Within r2SCAN meta-GGA, rhombohedral Al4Ir2Rh (space group R-3m, No. 166) (fixed RhCo2Al4 cell) is found to have a theoretical E_gap of 0.00 eV.